First-principles data

formula	space group	case	method	Sn isomer shift δ (vs. CaSnO₃ or SnO₂) [mm/s]	quadrupole splitting ΔEQ of Sn [mm/s]	electric field gradient Vzz at Sn [×10²¹ V/m²]	EFG asymmetry parameter η at the Sn site
Ge1 Ir1 Sn2 Sr1	I4mm	tin-119 Mössbauer spectra	DFT (r2SCAN)	2.05	-2.24	27.0	0.12